{"formula": "cubic manganese tantalum telluride (MnTaTe)", "sg": "F4̄3m", "xc": "HSE06, on the structure from r²SCAN+rVV10", "high-frequency dielectric constant (HSE06)": 20.54}
{"formula": "B2 PdIn", "case": "(221)-oriented surface", "xc": "PBEsol", "work function [eV]": 4.43}
{"formula": "tetragonal calcium molybdate", "sg": "I4₁/amd", "xc": "HSE06, of the electrons alone, at long wavelengths", "Δn": 0.076, "refractive index": 1.748, "observed": "CaMoO4 (powellite, I41/a): size of the birefringence 0.011 (at 589 nm); CaMoO4 (powellite, tetragonal, I41/a): refractive index 1.974 (at 589 nm)"}
{"formula": "monoclinic mercury zinc antimonide (HgZn₂Sb₃)", "sg": "P2₁/c", "xc": "r2SCAN", "aa component of the lattice thermal conductivity tensor at 300 K (BTE with r2SCAN force constants) [W/mK]": 0.51, "lattice thermal conductivity along the b axis at 300 K (BTE, r2SCAN) [W/mK]": 0.53, "Λ at κ_cum/κL = 0.5 (r2SCAN phonon BTE, 300 K) [nm]": 20.4, "average LTC at 300 K excluding isotope scattering, from r2SCAN Boltzmann transport calculations [W/mK]": 0.53, "four-phonon contribution to the total scattering rate of heat-carrying phonons at 300 K (BTE, r2SCAN) [%]": 28.4, "κL along the highest-κ direction at 300 K (r2SCAN, BTE) [W/mK]": 0.57}
{"formula": "monoclinic ordered CdSiAs₁.₅P₀.₅", "sg": "C2", "xc": "r2SCAN", "compression modulus [GPa]": 72}
{"formula": "ZnGaON", "sg": "P3m1", "xc": "r2SCAN", "ΔEf [eV per atom]": -1.15}
{"formula": "CsNb2O6", "sg": "Fd-3m", "xc": "r2SCAN", "volume [Å3/atom]": 16.3}
{"formula": "CsW(O2)F5", "sg": "C2", "xc": "BSE on r²SCAN", "linear dichroism in O K-edge XAS [Mb]": 15.24, "energy of the first O K-edge peak below the conduction band minimum (BSE) [eV]": 4.0}